Calculated properties

tetragonal Cd<sub>2</sub>Hg<sub>2</sub>MgTe<sub>5</sub> [No. 119], interstitial H atom (H<sub>i</sub>); r²SCAN+rVV10; relaxation volume of one H interstitial 12.8 Å^3; change in total magnetic moment of the cell on adding one H atom 0.00 Bohr magnetons
monoclinic La<sub>18</sub>Ni<sub>12</sub>O<sub>41</sub> [No. 8], interstitial H atom (H<sub>i</sub>); r²SCAN+U; relaxation volume of one H interstitial 7.4 Å^3; change in total magnetic moment of the cell on adding one H atom 0.05 Bohr magnetons